Calculated properties

At the r²SCAN+rVV10 level, WTa₃Te₈ in P6̄m2 shows a mass density of 8.889 g/cm^3, an average nearest-neighbour interatomic distance of 2.781 Å, a lattice constant a of 3.653 Å, a cell parameter along the c axis of 28.25 Å and an average Te-site bond length (3 nearest neighbors) of 2.781 Å.